rev-vdW-DF2 predicts that *CH₂C(O)CCHC → *CHC(O)CCHC + *H over Ir(100) has a length of the breaking C-H bond in the transition state of 1.45 Å, an imaginary frequency of the transition state (magnitude, rigid slab) of 637 cm-1, a net QTAIM charge on the adsorbate in the transition state of -0.67 e and a ZPE difference between transition state and initial state of -0.14 eV.
rev-vdW-DF2 gives the reaction CH3CH2I* → CH2CH2I* + H* on Rh(111) precovered with 3.0 CH2CHCH2 per nm² (1.01 nm² cell) a length of the breaking C-H bond in the transition state of 1.55 Å, an imaginary frequency of the transition state (magnitude, rigid slab) of 954 cm-1, a net QTAIM charge on the adsorbate in the transition state of 0.02 e and a ZPE difference between transition state and initial state of -0.14 eV.